Simulation summary

orthorhombic Ga3Ag2Y2 (space group Cmcm) by r2SCAN meta-GGA => resistivity–mean free path product along the worst axis 25.6 ×10⁻¹⁶ Ω m²